Computed values

ZnMgO2 in I41/amd; DFT-r2SCAN; ΔE_f -2.3 eV atom⁻¹
NbTe3 in P21/m; vdW-DF3-opt2; ΔE_f -0.3 eV atom⁻¹
Nb15Si4N21 in P-6m2; DFT-r2SCAN; ΔE_f -1.3 eV atom⁻¹
orthorhombic tungsten dioxide; r2SCAN+U; ΔE_f -1.9 eV atom⁻¹ [experiment: WO2 (P21/c): formation enthalpy = -570 kJ/mol (298 K)]